Calculated properties

| Compound | Symmetry | Functional | Magnitude of the Cu quadrupole coupling constant [MHz] | Position of the highest-frequency peak in the copper NQR spectrum [MHz] |
|---|---|---|---|---|
| Sr3Ni2Cu2Sb4 | P-3m1 | r²SCAN+rVV10 | 44.1 | 22.0 |